crystal & space group & theory & result \\
\hline
YFe3Ge2 & C2/m & DFT-r2SCAN & mean Bader basin volume (Y) 15.8 Å³; mean Bader basin volume (Fe) 12.9 Å³; mean Bader basin volume (Ge) 20.5 Å³ \\
wurtzite HgSe & - & r²SCAN+rVV10 & mean Bader basin volume (Hg) 27.3 Å³; mean Bader basin volume (Se) 30.8 Å³ \\
MgPd2Sn & Fm-3m & DFT-r2SCAN & mean Bader basin volume (Mg) 5.5 Å³; mean Bader basin volume (Pd) 21.1 Å³; mean Bader basin volume (Sn) 19.0 Å³ \\
Cu2S & Pnma & DFT-r2SCAN & mean Bader basin volume (Cu) 12.9 Å³; mean Bader basin volume (S) 19.7 Å³ \\
C$_{2}$MnO$_{6}$Sr & R$\bar{3}$, no. 148 & r²SCAN+U & mean Bader basin volume (Sr) 17.1 Å³; mean Bader basin volume (Mn) 10.0 Å³; mean Bader basin volume (C) 3.3 Å³; mean Bader basin volume (O) 14.6 Å³ \\
FeRhSe$_{2}$ & P$\bar{4}$m2, no. 115 & r²SCAN+rVV10 & mean Bader basin volume (Fe) 11.2 Å³; mean Bader basin volume (Rh) 17.8 Å³; mean Bader basin volume (Se) 25.5 Å³ \\
Fr5NbS4Cl2 & Amm2 & r²SCAN+rVV10 & mean Bader basin volume (Fr) 43.6 Å³; mean Bader basin volume (Nb) 14.7 Å³; mean Bader basin volume (S) 39.1 Å³; mean Bader basin volume (Cl) 37.5 Å³ \\
Sr2PH & P21/c & DFT-r2SCAN & mean Bader basin volume (Sr) 20.6 Å³; mean Bader basin volume (P) 43.1 Å³; mean Bader basin volume (H) 15.1 Å³ \\
BS$_{2}$Sc$_{4}$Se & I$\bar{4}$m2, no. 119 & DFT-r2SCAN & mean Bader basin volume (Sc) 10.8 Å³; mean Bader basin volume (B) 23.1 Å³; mean Bader basin volume (Se) 26.5 Å³; mean Bader basin volume (S) 25.0 Å³ \\
OsOCl2 & Immm & r²SCAN+rVV10 & mean Bader basin volume (Os) 13.3 Å³; mean Bader basin volume (O) 12.4 Å³; mean Bader basin volume (Cl) 23.6 Å³ \\
CuRbS$_{4}$U & P$\bar{1}$, no. 2 & DFT-r2SCAN & mean Bader basin volume (Rb) 28.4 Å³; mean Bader basin volume (Cu) 12.8 Å³; mean Bader basin volume (U) 18.3 Å³; mean Bader basin volume (S) 27.4 Å³ \\
double perovskite CdO$_{6}$Sr$_{2}$Te & - & DFT-r2SCAN & mean Bader basin volume (Sr) 16.4 Å³; mean Bader basin volume (Cd) 13.6 Å³; mean Bader basin volume (Te) 8.4 Å³; mean Bader basin volume (O) 13.8 Å³ \\
Nb$_{3}$Si$_{2}$ & P4/mbm, no. 127 & DFT-r2SCAN & mean Bader basin volume (Nb) 15.3 Å³; mean Bader basin volume (Si) 16.7 Å³ \\
I$_{7}$N$_{2}$NaPr$_{4}$ & Pna2$_{1}$, no. 33 & r²SCAN+rVV10 & mean Bader basin volume (Na) 9.9 Å³; mean Bader basin volume (Pr) 21.4 Å³; mean Bader basin volume (N) 16.4 Å³; mean Bader basin volume (I) 47.6 Å³ \\
Ca$_{2}$Ge$_{4}$IrNi$_{3}$ & P$\bar{4}$m2, no. 115 & DFT-r2SCAN & mean Bader basin volume (Ca) 12.8 Å³; mean Bader basin volume (Ni) 15.0 Å³; mean Bader basin volume (Ir) 22.4 Å³; mean Bader basin volume (Ge) 17.7 Å³ \\
IrRhSr$_{2}$ & Cm, no. 8 & r²SCAN+rVV10 & mean Bader basin volume (Sr) 36.1 Å³; mean Bader basin volume (Rh) 27.3 Å³; mean Bader basin volume (Ir) 31.1 Å³ \\
CaF$_{6}$GaIn & P312, no. 149 & DFT-r2SCAN & mean Bader basin volume (Ca) 12.2 Å³; mean Bader basin volume (In) 31.1 Å³; mean Bader basin volume (Ga) 6.5 Å³; mean Bader basin volume (F) 16.9 Å³ \\
Br$_{6}$PuY & C2, no. 5 & r²SCAN+rVV10 & mean Bader basin volume (Y) 14.7 Å³; mean Bader basin volume (Pu) 21.2 Å³; mean Bader basin volume (Br) 40.5 Å³ \\
LaVS3 & Pnma & DFT-r2SCAN & mean Bader basin volume (La) 19.7 Å³; mean Bader basin volume (V) 9.9 Å³; mean Bader basin volume (S) 23.3 Å³ \\
Br$_{5}$PuY & P2$_{1}$/m, no. 11 & r²SCAN+rVV10 & mean Bader basin volume (Y) 15.5 Å³; mean Bader basin volume (Pu) 22.7 Å³; mean Bader basin volume (Br) 33.8 Å³ \\
BrClHg & P2$_{1}$/m, no. 11 & r²SCAN+rVV10 & mean Bader basin volume (Hg) 22.5 Å³; mean Bader basin volume (Br) 34.9 Å³; mean Bader basin volume (Cl) 31.0 Å³ \\
BiRhSm & Pnma, no. 62 & DFT-r2SCAN & mean Bader basin volume (Sm) 19.4 Å³; mean Bader basin volume (Rh) 23.5 Å³; mean Bader basin volume (Bi) 26.6 Å³ \\
ordered YRh$_{2}$Ga$_{1.5}$Al$_{0.5}$ & P$\bar{4}$m2, no. 115 & DFT-r2SCAN & mean Bader basin volume (Y) 15.6 Å³; mean Bader basin volume (Rh) 23.3 Å³; mean Bader basin volume (Ga) 14.8 Å³; mean Bader basin volume (Al) 8.3 Å³ \\
GaPdRhZn & P4mm, no. 99 & DFT-r2SCAN & mean Bader basin volume (Rh) 16.4 Å³; mean Bader basin volume (Pd) 16.5 Å³; mean Bader basin volume (Zn) 11.0 Å³; mean Bader basin volume (Ga) 11.1 Å³ \\
Br$_{8}$K$_{3}$NiRb$_{3}$ & R$\bar{3}$m, no. 166 & r²SCAN+U+rVV10 & mean Bader basin volume (Rb) 28.6 Å³; mean Bader basin volume (K) 22.0 Å³; mean Bader basin volume (Ni) 12.0 Å³; mean Bader basin volume (Br) 42.0 Å³ \\
BiO$_{8}$Pa$_{2}$Tl & I$\bar{4}$, no. 82 & DFT-r2SCAN & mean Bader basin volume (Tl) 15.4 Å³; mean Bader basin volume (Bi) 16.3 Å³; mean Bader basin volume (Pa) 15.2 Å³; mean Bader basin volume (O) 12.6 Å³ \\
Br$_{6}$PbRbSb & P312, no. 149 & r²SCAN+rVV10 & mean Bader basin volume (Rb) 29.7 Å³; mean Bader basin volume (Pb) 25.5 Å³; mean Bader basin volume (Sb) 20.6 Å³; mean Bader basin volume (Br) 43.0 Å³ \\
PSY$_{2}$ & R$\bar{3}$m, no. 166 & DFT-r2SCAN & mean Bader basin volume (Y) 15.1 Å³; mean Bader basin volume (P) 29.8 Å³; mean Bader basin volume (S) 28.2 Å³ \\
CoO$_{8}$P$_{2}$W & P2$_{1}$/m, no. 11 & r²SCAN+U & mean Bader basin volume (Co) 9.9 Å³; mean Bader basin volume (W) 11.7 Å³; mean Bader basin volume (P) 2.8 Å³; mean Bader basin volume (O) 14.4 Å³ \\
Ag$_{3}$Ba$_{2}$GaGe$_{4}$ & P$\bar{4}$m2, no. 115 & DFT-r2SCAN & mean Bader basin volume (Ba) 26.0 Å³; mean Bader basin volume (Ag) 22.0 Å³; mean Bader basin volume (Ga) 19.6 Å³; mean Bader basin volume (Ge) 23.1 Å³ \\
Ni$_{9}$P$_{5}$Sr & P6$_{3}$/mmc, no. 194 & DFT-r2SCAN & mean Bader basin volume (Sr) 18.2 Å³; mean Bader basin volume (Ni) 11.1 Å³; mean Bader basin volume (P) 15.0 Å³ \\
Nb$_{3}$Ta$_{2}$Ti$_{2}$ & C2/m, no. 12 & DFT-r2SCAN & mean Bader basin volume (Ti) 12.3 Å³; mean Bader basin volume (Ta) 20.4 Å³; mean Bader basin volume (Nb) 19.6 Å³ \\